The reaction H(g) + Cl* → HCl(g) (abstraction by a radical) at a surface Si atom on Cl/Si(111) (periodic surface cell, 1.15 nm²) was studied in HSE06-D3(BJ)//r2SCAN+rVV10 with a ωB97M-V cluster correction (remark: not checked against measurements), where its adsorption energy of the reactant before it reacts (negative values mean binding) equals 0.01 eV, its E(separated products) − E(separated reactants) equals -0.33 eV, its E_rxn with the gaseous product still adsorbed, relative to the separated reactants equals -0.59 eV and its E_des of the gaseous product equals 0.27 eV. Within RPBE//r2SCAN+rVV10, the etch step (*O)SiF3 + FNO(g) → *ONO + SiF4(g) (FNO breaking the last Si-O back bond; once the site has reacted with 1 HF) on amorphous SiO2 with an areal fluorine density of 4.1 atoms/nm² (Si site, reactant r(Si-F) = 1.56, 1.57, 1.57 Å and r(Si-O) = 1.61 Å, rupture of the 1.61 Å bond, A_cell = 1.45 nm²) (remark: not checked against measurements; one patch of a glass that a learned potential made; one site of one small amorphous model; the surface is metastable, as it has a lower form) is found to have a ΔE_ads prior to reaction (< 0 when bound) of 0.02 eV, a net energy change from isolated reactants to isolated products of -0.27 eV, a ΔE_rxn (separated reactants → separated products, best site found) of -0.42 eV, an energy of reaction from infinitely separated reactants to surface-bound products prior to desorption of 0.02 eV and a desorption energy of the gas-phase product of -0.29 eV.